Computed values

* reaction Ru(CH2CHCHCH2)(PhEt)* + O* → Ru(CH2CHCHCH)(PhEt)* + OH* on Ru(10-11), PhEt: ethylbenzene: r²SCAN+rVV10//rev-vdW-DF2 (remark: this method puts whole depositions too far uphill) surface reaction energy ΔE, each adsorbate in its own cell 0.50 eV
* the reaction CH3CCH* → CH3CC* + H* on Si-terminated hexagonal MoSi2(10-11): rev-vdW-DF2 (remark: not checked against measurements) surface reaction energy ΔE, each adsorbate in its own cell 0.22 eV
* the reaction Al(CH3)Br2* → AlBr2* + CH3* on Mo(111): optB88-vdW//rev-vdW-DF2 (remark: this method puts whole depositions too far uphill) surface reaction energy ΔE, each adsorbate in its own cell 0.09 eV
* scission of surface-bound CH₃CH into surface-bound CH₃ and CH on the Al/Sc termination of Al₃Sc(111): RPBE//rev-vdW-DF2 (remark: not checked against measurements) surface reaction energy ΔE, each adsorbate in its own cell 0.67 eV
* silicon (100)-(2×1) with a single bromine on each dimer atom, etch step (*Si)2(*SiBr)SiBr + H(g) → Si-H-Si, with the radical bridging the two atoms whose bond has parted (H• breaking the Si-Si dimer bond), 1.18 nm² cell: r²SCAN+rVV10 (remark: not checked against measurements; the product isn't quite the equation's) energy of reaction at the most stable site found, referenced to the separated reactants -1.24 eV
* reaction H2* → 2 H* on Si-terminated CoSi2(111) precovered with 8.1 Cl per nm², 1.12 nm² cell: rev-vdW-DF2 (remark: not checked against measurements; the surface itself rearranges) surface reaction energy ΔE, each adsorbate in its own cell -0.33 eV
* reaction Ti(N(CH3)2)2CpN* → Ti(N(CH3)2)CpN* + N(CH3)2* on N/Ti-terminated TiN(100): optB88-vdW//rev-vdW-DF2 (remark: this method puts whole depositions too far uphill) surface reaction energy ΔE, each adsorbate in its own cell -0.51 eV
* a-HfSiO₄, reaction Si-O + H2 → Si-H + H-O of one molecule with one Si-O bond, mean over 3 typical bonds: PBE0-D3(BJ) on r²SCAN+rVV10 geometries (remark: the same calculation in r2SCAN+rVV10 missed its lab check on reaction energies; a learned potential made the glass; the search is unsure in glasses with a metal; at some sites the attacked bond doesn't fully break) energy of reaction from the separated gas molecule and glass, negative when energetically favored 1.42 eV
* a-La₂Si₂O₇, reaction Si-O + H2O → Si-OH + H-O of one molecule with one Si-O bond, at one 1.64 Å bond picked as typical, with the attacked Si bonded to 4 O, and the leaving O to 1 Si and 2 La at angles of 95° and 118° to the bond: r²SCAN on r²SCAN+rVV10 geometries (remark: the same calculation in r2SCAN+rVV10 missed its lab check on reaction energies; a learned potential made the glass; other bonds change too; the search is unsure in glasses with a metal) energy of reaction from the separated gas molecule and glass, negative when energetically favored 0.29 eV
* β-Si₃N₄(0001) slab carrying 6.0 OH and 6.0 NH surface groups per nm², reaction O-H* + Hf(NMe2)4 → O-Hf(NMe2)3* + HNMe2 (Hf(NMe2)4 = tetrakis(dimethylamido)hafnium) at a full inhibitor layer of bis(dimethylamino)dimethylsilane (bound by SiMe2(NMe2)2 + H* → SiC4H12N* + C2H7N; 2.0 per nm²), less one molecule per cell,, 1.50 nm² cell: r²SCAN+rVV10 (remark: not checked against measurements; the slab has a lower form) energy of the adsorbed products relative to the separated reactants -1.82 eV
* clean W(110), reaction Mo(CO)6 → Mo(CO)5* + CO* at a full inhibitor layer of pyrrole (bound by pyrrole → C4H4N* + ½ H2; 4.7 per nm²), less one molecule per cell,, 1.48 nm² cell: r²SCAN+rVV10 (remark: not checked against measurements) energy of the adsorbed products relative to the separated reactants -1.81 eV
* the reaction Ni(Cp)* → Ni(cyclo[CCHCHCHCH])* + H* on Ni-terminated δ-Ni2Si(100) (axes b < a < c): RPBE//rev-vdW-DF2 (remark: this method puts whole depositions too far uphill) surface reaction energy ΔE, each adsorbate in its own cell 0.68 eV
* dissociation of adsorbed CN into C* and N* on Ir(111): rev-vdW-DF2 (remark: not checked against measurements) surface reaction energy ΔE, each adsorbate in its own cell -0.52 eV
* the reaction CNH* → NH* + C* on Ru/Si-terminated CsCl-type RuSi(110): optB88-vdW//rev-vdW-DF2 (remark: not checked against measurements) surface reaction energy ΔE, each adsorbate in its own cell 0.16 eV
* H-elimination step cyclo[CCH₂CH₂CH(O)CHCH₂CH₂CH]* → cyclo[CCH(O)CH₂CH₂CCHCH₂CH₂]* + H* on an Rh(211) slab: RPBE//rev-vdW-DF2 (remark: not checked against measurements) surface reaction energy ΔE, each adsorbate in its own cell 0.31 eV
* a-SiO₂ slab with 4.1 surface OH per nm², reaction [C4H10O2Si]H* + Ru(EtCp)2 → [C4H10O2Si]Ru(EtCp)* + EtCpH (Ru(EtCp)2 = bis(ethylcyclopentadienyl)ruthenium) at a full inhibitor layer of butyltrihydroxysilane (bound by Si(nBu)(OH)3 + H* → SiC4H11O2* + H2O; 2.8 per nm²), less one molecule per cell,, 1.45 nm² cell: r²SCAN+rVV10 (remark: not checked against measurements; one patch of a glass that a learned potential made; the separated products may be too high; the slab has a lower form) overall reaction energy, separated reactants to separated products 1.80 eV